Calculated properties

Al<sub>3</sub>PtZr<sub>3</sub> in Cmcm by r2SCAN meta-GGA -> reflectance at 450 nm 45 %, reflectance at 550 nm 50 %, reflectance at 633 nm 51 %, reflectance at 650 nm 52 %
Tl2Mn2TiS6 in C2/m by r2SCAN meta-GGA -> V<sub>zz</sub>(Ti) -0.58 ×10²¹ V/m², EFG asymmetry parameter η at the Ti site 0.41, Ti quadrupolar coupling magnitude 3.46 MHz, highest Ti NQR frequency 0.729 MHz
C<sub>2</sub>ErW in Pnma by r2SCAN meta-GGA -> ΔH<sub>f</sub> -0.4 eV per atom
C<sub>9</sub>H<sub>4</sub>Ag<sub>2</sub>N<sub>2</sub>O<sub>3</sub> in C2/c by r²SCAN+rVV10 -> closest C–H contact distance 1.08 angstrom, closest C–N contact distance 1.16 angstrom, closest O–N contact distance 1.23 angstrom, nearest-neighbour spacing d(C–C) 1.24 angstrom, closest Ag–C contact distance 2.11 angstrom